Simulation summary

Cu2VO5 (Pnma); r2SCAN meta-GGA; magnetic moment: 0.1 Bohr magnetons per atom
copper chromium titanium oxide CuCrTiO4 (P4122); r2SCAN+U; magnetic moment: 0.0 Bohr magnetons per atom
MgGeTeO6 (P312); r2SCAN+U+rVV10; magnetic moment: 0.0 Bohr magnetons per atom
BaIr2Al2 (I4/mmm); r2SCAN meta-GGA; magnetic moment: 0.0 Bohr magnetons per atom
Li3MnAl2NbO7 (Pca21); r2SCAN+U; magnetic moment: 0.0 Bohr magnetons per atom
niobium silicide Nb4Si (P4/nmm); r2SCAN meta-GGA; magnetic moment: 0.0 Bohr magnetons per atom
calcium aluminum hafnium oxide CaAl2HfO6 (Pbca); r2SCAN meta-GGA; magnetic moment: 0.0 Bohr magnetons per atom
tungsten iron silicide WFeSi2 (P-6m2); r2SCAN meta-GGA; magnetic moment: 0.4 Bohr magnetons per atom
CrAgAl2 intermetallic (P4/nmm); r2SCAN meta-GGA; magnetic moment: 0.0 Bohr magnetons per atom
Au2O2F6 (C2/m); r2SCAN+rVV10; magnetic moment: 0.0 Bohr magnetons per atom
bismuth iron chromium oxide BiFe2CrO6 (R3); r2SCAN+U; magnetic moment: 0.3 Bohr magnetons per atom
La3Th4Ga3 intermetallic (P4bm); r2SCAN meta-GGA (remark: the magnetic order is undecided); magnetic moment: 0.0 Bohr magnetons per atom
hafnium vanadium iron carbide HfVFeC (P4mm); r2SCAN meta-GGA (remark: the magnetic order is undecided); magnetic moment: 0.2 Bohr magnetons per atom
Sc2Pd5Bi3 intermetallic (Cm); r2SCAN+rVV10; magnetic moment: 0.0 Bohr magnetons per atom
sodium neodymium bismuth oxide Na5Nd3Bi2O10 (P-1); r2SCAN+rVV10 (remark: 4f moments left out); magnetic moment: 0.0 Bohr magnetons per atom
SnNb2Se4 (P-3m1); r2SCAN+rVV10 (remark: the magnetic order is undecided); magnetic moment: 0.0 Bohr magnetons per atom
gallium niobium telluride GaNbTe3 (P-3); r2SCAN+rVV10; magnetic moment: 0.0 Bohr magnetons per atom
Be12MgC5N2 (R-3m); r2SCAN meta-GGA; magnetic moment: 0.0 Bohr magnetons per atom
Sr4O6S2 (C222); r2SCAN meta-GGA; magnetic moment: 0.0 Bohr magnetons per atom
tin silicide Sn4Si (I41/a); r2SCAN meta-GGA; magnetic moment: 0.0 Bohr magnetons per atom
Li6FeCrC2O14P2 (Pm); r2SCAN+U; magnetic moment: 0.0 Bohr magnetons per atom
manganese rhodium antimonide MnRh3Sb4 (P2/m); r2SCAN+rVV10; magnetic moment: 0.0 Bohr magnetons per atom
SiB2O5 (Cmc21); r2SCAN meta-GGA; magnetic moment: 0.0 Bohr magnetons per atom
PtSi2O6 (P-1); r2SCAN+rVV10; magnetic moment: 0.0 Bohr magnetons per atom